{"compound": "intermetallic HfHgCu4", "space_group": "No. 216", "method": "PBEsol", "B0 [GPa]": 160}
{"compound": "LaAlB2O6", "space_group": "No. 148", "method": "SevenNet-0 (machine-learned potential)", "B0 [GPa]": 142}
{"compound": "intermetallic BaSrSn", "space_group": "No. 216", "method": "LDA", "B0 [GPa]": 26}
{"compound": "titanium palladium antimonide (TiPd2Sb)", "space_group": "No. 123", "method": "HSE06", "B0 [GPa]": 159}
{"compound": "Ag2HgSnS2Se2", "space_group": "C2", "method": "MACE-MPA-0 (machine-learned potential)", "B0 [GPa]": 44}
{"compound": "gold tin arsenide (AuSnAs)", "space_group": "No. 160", "method": "PBEsol", "B0 [GPa]": 48}
{"compound": "InGaPSb", "space_group": "No. 17", "method": "PET-OMAD-S (machine-learned potential)", "B0 [GPa]": 56}
{"compound": "scandium indium aluminum nitride (Sc2InAlN4)", "space_group": "No. 166", "method": "PBEsol", "B0 [GPa]": 213}
{"compound": "In2AlP2As", "space_group": "No. 164", "method": "PBEsol", "B0 [GPa]": 86}
{"compound": "Ag2HgSiTe4", "space_group": "No. 121", "method": "PBEsol", "B0 [GPa]": 48}
{"compound": "intermetallic RuCuIn", "space_group": "No. 129", "method": "PBEsol", "B0 [GPa]": 161}
{"compound": "NbRhSi", "space_group": "F-43m", "method": "PBEsol", "B0 [GPa]": 203}
{"compound": "intermetallic V2CrCo6Al3", "space_group": "No. 71", "method": "PBEsol", "B0 [GPa]": 215}
{"compound": "La3Ga2", "space_group": "I4/mmm", "method": "PBEsol", "B0 [GPa]": 40}
{"compound": "ordered Ca0.25Sr0.75S", "space_group": "No. 123", "method": "PET-OMAD-S (machine-learned potential)", "B0 [GPa]": 53}
{"compound": "palladium platinum boride (Pd7PtB4)", "space_group": "No. 8", "method": "MACE-MPA-0 (machine-learned potential)", "B0 [GPa]": 189}